At the r²SCAN+D3(BJ)-ATM level, Ca2Sn3O8 in C2/m, No. 12 shows a formation energy of -2.4 eV/atom. At the GGA-PBEsol level, Zr4GaC2P in P-6m2, No. 187 shows a lattice constant a of 3.360 Å, a lattice constant c of 13.07 Å, a density of 6.361 g/cm³ and a mean distance to the nearest neighbour of 2.430 Å. At the GGA-PBEsol level, Ga3Al2P2Sb3 in R3m, No. 160 (+0.5% isotropic strain within the (0001) plane) (remark: without LO-TO splitting) shows a highest zone-center phonon of 371 cm-1. According to GGA-PBEsol, B2 AuMg has a density of states within about 0.4 eV of the Fermi level of 0.276 states/eV per atom and a highest zone-centre vibration of the computed cell of 258.9 cm⁻¹.